compound; space group; case; method; remark; result
interstitial Ir in amorphous La₂Si₂O₇; -; charge state q = -1, electron chemical potential at midgap, average over the cells' most stable sites; r²SCAN+rVV10 on r²SCAN geometries; "not checked against measurements; a learned potential made the glass"; "solution energy referenced to bulk Ir 3.82 eV; solution energy relative to an isolated Ir atom -3.76 eV"
an extra Ru atom in amorphous Ge2As3Se5; -; charge +2, Fermi level at mid-gap, mean over cells' lowest sites; PBEsol on r²SCAN geometries; "not checked against measurements; a learned potential made the glass; the guest binds to a flaw of the glass in some cells; the glass settled further in some cells"; "solution energy referenced to bulk Ru 0.70 eV; solution energy relative to an isolated Ru atom -7.07 eV"
interstitial Pt in amorphous Cu₅₀Zr₅₀; -; seeded in the largest open-volume sites and relaxed, site-averaged; PBEsol on r²SCAN geometries; "not checked against measurements; a learned potential made the glass"; solution energy referenced to bulk Pt -1.65 eV
TiSi; Pnma; V on Si's site, rich limits set by the pure elements or spontaneous vacancies, ignoring other compounds; r2SCAN meta-GGA; not checked against measurements; "dissolution energy of V from bulk V (Ti-rich) 0.94 eV; dissolution energy of V from bulk V (Si-rich) 2.55 eV"
TaN (tantalum nitride); No. 187; one P atom captured by the N monovacancy, P coordinated by 6 Ta and 8 N, vacancy formation energy included, P referenced to P2 gas and removed N to elemental N; RPBE on rescaled r²SCAN geometries; not checked against measurements; "solution energy without ZPE correction 1.91 eV; ΔE_sol (with r2SCAN ZPE correction) 1.98 eV"
ZrC (zirconium carbide); No. 225; substitutional Cd impurity at the C site, rich limits from the elemental reference phases or the onset of spontaneous vacancy formation, neglecting secondary compound phases; PBEsol on r²SCAN geometries; not checked against measurements; "dissolution energy of Cd from bulk Cd (Zr-rich) 3.92 eV; dissolution energy of Cd from bulk Cd (C-rich) 4.89 eV"
amorphous phase of GeSe₂; -; one Ne atom, most stable site in a single supercell, center 3.45 Å from the nearest unperturbed host atom, shortest guest–host distance d(Ne–Se) = 3.50 Å; rev-vdW-DF2 on r²SCAN+rVV10 geometries; "not checked against measurements; a learned potential made the glass"; dissolution energy (referenced to the free gas, negative if favorable) -0.08 eV
W₂N (ditungsten nitride); No. 141; substitutional Mn impurity at the W site; PBEsol on r²SCAN geometries; "not checked against measurements; the host's order may not be its lowest"; Mn impurity formation energy, referenced to bulk Mn and bulk W -0.18 eV